DFT results

formula	symmetry	theory	energy of formation [eV/atom]
cubic K8Ru4Nb3SbO24	Pm-3m, no. 221	DFT-r2SCAN	-1.94
cubic MoO	I4_132, no. 214	DFT-r2SCAN	-1.52